Computed values

| Formula | Space group | Method | Calculated band gap E_g [eV] | experiment |
|---|---|---|---|---|
| Zr6ZnGa | Pm-3 | r2SCAN | 0.00 | - |
| MnTe8S6O29(SO3) | #1 | HSE06 | 2.03 | - |
| Sr16BiSc15O40 | Cm | HSE06 | 4.19 | - |
| CuAlGeSe4 | #82 | HSE06 | 2.06 | CuAlGeSe4 (tetragonal): band gap 2.25 eV |